{"compound": "Cr6CN2", "space_group": "P-31m, #162", "method": "r2SCAN with spin–orbit coupling", "orbital moment of Cr with magnetisation in the [0.18 0 1] direction [μ_B]": -0.008, "μ_orb of Cr (spins ∥ [120]) [μ_B]": -0.011}
{"compound": "MnNi4Cu", "space_group": "P21/m", "method": "r2SCAN with spin–orbit coupling", "orbital moment of Mn with magnetisation in the [1 0 0.03] direction [μ_B]": 0.014, "orbital moment of Cu with magnetisation in the [1 0 0.03] direction [μ_B]": 0.005, "Mn orbital moment for magnetization along the b axis [μ_B]": 0.017}
{"compound": "CrMnFeGa", "space_group": "I-4m2", "method": "r2SCAN with spin–orbit coupling", "Ga orbital magnetic moment (spin quantization axis along a) [μ_B]": -0.002}
{"compound": "ScVFe", "space_group": "Imma, #74", "method": "r2SCAN with spin–orbit coupling", "Fe orbital magnetic moment (spin quantization axis along a) [μ_B]": 0.048, "m_orb(Fe) for M ∥ c [μ_B]": 0.048}
{"compound": "Ti2CrIr2AgAl2", "space_group": "P-4m2", "method": "r2SCAN with spin–orbit coupling", "m_orb(Ti) for M ∥ c [μ_B]": -0.018, "m_orb(Cr) for M ∥ c [μ_B]": 0.039, "Ti orbital magnetic moment (spin quantization axis along a) [μ_B]": -0.011, "Cr orbital magnetic moment (spin quantization axis along a) [μ_B]": 0.060}
{"compound": "Zr2Mn3Al", "space_group": "P63/mmc, #194", "method": "r2SCAN with spin–orbit coupling", "m_orb(Mn) for M ∥ c [μ_B]": 0.002, "μ_orb of Zr (spins ∥ [110]) [μ_B]": -0.009, "μ_orb of Mn (spins ∥ [110]) [μ_B]": 0.003}
{"compound": "CrFe2Ni", "space_group": "I4/mmm", "method": "r2SCAN with spin–orbit coupling", "m_orb(Cr) for M ∥ c [μ_B]": -0.001, "m_orb(Fe) for M ∥ c [μ_B]": 0.052, "Cr orbital magnetic moment (spin quantization axis along a) [μ_B]": -0.010, "Fe orbital magnetic moment (spin quantization axis along a) [μ_B]": 0.048}
{"compound": "YMo2Fe2", "space_group": "I4/mmm, #139", "method": "r2SCAN with spin–orbit coupling", "Fe orbital magnetic moment (spin quantization axis along a) [μ_B]": 0.026}
{"compound": "TiVN2", "space_group": "P4/mmm, #123", "method": "r2SCAN with spin–orbit coupling", "V orbital moment for magnetization along the b axis [μ_B]": -0.020}
{"compound": "MnCoRuAl", "space_group": "F-43m, #216", "method": "r2SCAN with spin–orbit coupling", "μ_orb of Mn (spins ∥ [1 −1 1]) [μ_B]": 0.019, "μ_orb of Co (spins ∥ [1 −1 1]) [μ_B]": 0.037, "μ_orb of Al (spins ∥ [1 −1 1]) [μ_B]": -0.002, "μ_orb of Mn (spins ∥ [110]) [μ_B]": 0.020, "μ_orb of Co (spins ∥ [110]) [μ_B]": 0.039}
{"compound": "FeRhGe", "space_group": "P4/nmm", "method": "r2SCAN with spin–orbit coupling", "m_orb(Fe) for M ∥ c [μ_B]": 0.050, "Fe orbital magnetic moment (spin quantization axis along a) [μ_B]": 0.048, "Rh orbital magnetic moment (spin quantization axis along a) [μ_B]": 0.014}
{"compound": "Y6FeGa2", "space_group": "P-62m, #189", "method": "r2SCAN with spin–orbit coupling", "μ_orb of Fe (spins ∥ [210]) [μ_B]": 0.054, "m_orb(Fe) for M ∥ c [μ_B]": 0.046}